According to DFT (r2SCAN), Li2YbNb2O7 in Imm2 has a 5d-projected electron count per Yb site in the occupied bands of 0.8, an EF-referenced center of mass of the occupied Yb 5d partial DOS of -5.74 eV, a 4f-projected electron count per Yb site in the occupied bands of 13.6, an EF-referenced center of mass of the occupied Yb 4f partial DOS of -0.64 eV, a 4d-projected electron count per Nb site in the occupied bands of 2.6 and an EF-referenced center of mass of the occupied Nb 4d partial DOS of -6.71 eV. At the DFT (r2SCAN) level, Ca3 Ir2 Zn3 in Pnma shows a 5d-projected electron count per Ir site in the occupied bands of 8.8, an EF-referenced center of mass of the occupied Ir 5d partial DOS of -2.08 eV, a 3d-projected electron count per Zn site in the occupied bands of 10 and an EF-referenced center of mass of the occupied Zn 3d partial DOS of -7.16 eV. According to r2SCAN+U, Hg1 K2 O12 Pu3 in P1̄ has a 3p-projected electron count per K site in the occupied bands of 6.0, an occupied K 3p band center relative to the valence band maximum of -11.89 eV, a 5d-projected electron count per Hg site in the occupied bands of 9.7, an occupied Hg 5d band center relative to the valence band maximum of -5.25 eV, a 6d-projected electron count per Pu site in the occupied bands of 1.6 and an occupied Pu 6d band center relative to the valence band maximum of -3.47 eV. According to DFT (r2SCAN), Ga1 Mn1 Ru1 Ta1 in F4̄3m has a 5d-projected electron count per Ta site in the occupied bands of 4.0, an EF-referenced center of mass of the occupied Ta 5d partial DOS of -2.93 eV, a 3d-projected electron count per Mn site in the occupied bands of 5.7, an EF-referenced center of mass of the occupied Mn 3d partial DOS of -2.67 eV, a 4d-projected electron count per Ru site in the occupied bands of 7.4 and an EF-referenced center of mass of the occupied Ru 4d partial DOS of -2.98 eV.